Simulation summary

r2SCAN+rVV10 run on Cu (111), bare, reaction Hf(NMe2)4 → C8H23HfN4* + H* (by C-H scission; Hf(NMe2)4 = tetrakis(dimethylamido)hafnium) at a full inhibitor layer of 1,3-diisopropylimidazol-2-ylidene (bound by IiPr → IiPr*; 1.3 per nm²), lateral cell area: 1.48 nm² finished: Bader charge of the reacting Cu atom at the transition state = 0.07 e, Bader charge of the reacting C atom at the transition state = 0.47 e, Bader charge of the reacting H atom at the transition state = -0.26 e